Crystal & System & Functional & Remark & Result \\
\hline
bare Cu2O(111) & Al atom (in CH3Al; bonded to C, and to 3 O of the surface) of reacted AlMe3 (split into CH3Al (on O), CH3 (on O) and CH3CuO (with CuO from the slab, with no bond to the surface)), coverage 0.81 per nm² & HSE06 ΔSCF on r²SCAN+rVV10 geometries & its lab check passed, but had no case like this; another termination may be more stable; the surface is metastable, as it has a lower form; includes a rearrangement of the slab; its calibration, in a metal, may not carry over; other products may be lower & core-level Al 2p3/2 binding energy (from the vacuum level of the adsorbate-free surface, calibrated to one measured line) 78.44 eV \\
clean (111) surface of aluminum & surface Al atom (bonded to 8 Al, and to Cl of the adsorbate; 0.1 Å above the adsorbate-free surface's top heavy atom) beside reacted ClF3 (split into Cl (on Al) and 3 × F (on Al)), adsorbed at a surface density of 0.91 × 10¹⁴ per cm² & PBEsol ΔSCF on r²SCAN+rVV10 geometries & its lab check passed, but had no case like this; other products may be lower & core-level Al 2p3/2 binding energy (from the Fermi level, calibrated to one measured line) 73.08 eV; core-level Al 2p3/2 binding-energy shift (relative to the substrate's own line) 0.44 eV \\
clean TiN(100) surface & Al atom (in AlCl2; bonded to 2 Cl, and to N and Ti of the surface) of the adsorbed product of the step AlCl3 → AlCl2* + Cl*, adsorbed at a surface density of 0.86 × 10¹⁴ per cm² & r²SCAN ΔSCF on r²SCAN+rVV10 geometries & its lab check passed, but had no case like this; its calibration, in a metal, may not carry over; the product may have lower forms & core-level Al 2p3/2 binding energy (from the Fermi level, calibrated to one measured line) 73.55 eV \\
clean (111) surface of copper & Al atom (bonded to 3 O, and to Cu of the surface) of intact adsorbed Al(OMe)3, adsorbed at a surface density of 1.14 × 10¹⁴ per cm² & r²SCAN ΔSCF on r²SCAN+rVV10 geometries & its lab check passed, but had no case like this; its calibration, in a metal, may not carry over & core-level Al 2p3/2 binding energy (from the Fermi level, calibrated to one measured line) 72.93 eV \\